Simulation summary

Compound & System & Functional & Remark & log10 of the first-order rate constant for reaction of the adsorbed species, in s⁻¹, at 250 °C \\
\hline
amorphous HfO₂ film surface with an areal OH density of 6.7/nm² & reaction O-H* + Hf(OtBu)4 → O-Hf(OtBu)3* + tBuOH (Hf(OtBu)4 = tetrakis(tert-butoxo)hafnium) at a full inhibitor layer of trimethoxy(propyl)silane (bound by Si(nPr)(OMe)3 + H* → SiC5H13O2* + CH4O; 2.5 per nm²), 1.19 nm² slab cell, gas phase at 10 Pa & transition-state theory on optB88-vdW//r²SCAN+rVV10 & not checked against measurements; crowded by its periodic images; from a constrained structure, not a true saddle; one patch of a glass that a learned potential made; with estimated vibrations & -34.7 \\
amorphous Al₂O₃ film surface with an areal OH density of 7.2/nm² & reaction Mo(MeCp)(CO)2(NO) → Mo(MeCp)(CO)(NO)* + CO (Mo(MeCp)(CO)2(NO) = dicarbonyl(methylcyclopentadienyl)(nitrosyl)molybdenum) at a full inhibitor layer of aniline (bound by aniline + OH* → C6H6N* + H2O; 4.5 per nm²), 1.11 nm² slab cell, gas phase at 10 Pa & transition-state theory on HSE06-D3(BJ)//r²SCAN+rVV10 & not checked against measurements; a structure isn't fully relaxed; a surface atom is drawn up, over an unknown barrier; from a constrained structure, not a true saddle; one patch of a glass that a learned potential made; the slab has a lower form; with estimated vibrations & -51.5 \\